Task: estimate the rev-vdW-DF2 result for InAlO3 [R3c] (remark: doubtful: it includes the strain energy of another functional's geometry).
Answer: formation energy from the elements -2.46 eV atom⁻¹

Q: What does SevenNet-l3i5 (machine-learned potential) give for Sr<sub>2</sub>HfTiO<sub>6</sub> [P4/mmm, tetragonal]?
A: The formation energy from the elements is -3.24 eV atom⁻¹.

Task: estimate the DFT-PBEsol result for Si<sub>9</sub>C [Imm2, orthorhombic].
Answer: formation energy from the elements 0.10 eV atom⁻¹

Task: estimate the PET-MAD-S 1.6 (machine-learned potential) result for WMo4 [Fmmm].
Answer: formation energy from the elements 0.00 eV atom⁻¹

Q: What does DFT-r2SCAN give for Ir<sub>4</sub>Pt<sub>2</sub>NiPdSi<sub>8</sub> [Cm, monoclinic] (remark: doubtful: it includes the strain energy of another functional's geometry)?
A: The formation energy from the elements is -0.71 eV atom⁻¹.

Task: estimate the optB88-vdW result for Nb<sub>2</sub>C [Pnma, orthorhombic] (remark: doubtful: it includes the strain energy of another functional's geometry).
Answer: formation energy from the elements -0.53 eV atom⁻¹
In experiments on Nb2C (phase not stated), the formation enthalpy is -185.8 kJ/mol (298 K).

Task: estimate the TPSS result for a two-dimensional (2D) nanosheet of Hf<sub>2</sub>ZrS<sub>2</sub>Se<sub>4</sub> [Cm, monoclinic] (1 ML) (remark: doubtful: it includes the strain energy of another functional's geometry).
Answer: formation energy from the elements -1.48 eV atom⁻¹

Q: What does DFT-PBE give for In<sub>3</sub>Ga<sub>3</sub>Te<sub>5</sub>Se [Pm, monoclinic]?
A: The formation energy from the elements is -0.26 eV atom⁻¹.

Q: What does DFT (LDA) give for SnGe [Pmma, orthorhombic]?
A: The formation energy from the elements is 0.07 eV atom⁻¹.

Q: What does DFT (LDA) give for NiAs-type NiSe (remark: doubtful: it includes the strain energy of another functional's geometry)?
A: The formation energy from the elements is -0.20 eV atom⁻¹.
Experiment gives NiSe (phase not stated) a formation enthalpy of -14.1 kcal/mol, or -0.306 eV/atom (298 K).

Q: What does revPBE+D3(BJ) give for Si3C2Ge [I-4m2] (remark: doubtful: it includes the strain energy of another functional's geometry)?
A: The formation energy from the elements is 0.13 eV atom⁻¹.

Q: What does DFT-PBEsol give for Al<sub>6</sub>As<sub>2</sub>PSb<sub>3</sub> [Cm, monoclinic] (remark: doubtful: it includes the strain energy of another functional's geometry)?
A: The formation energy from the elements is -0.25 eV atom⁻¹.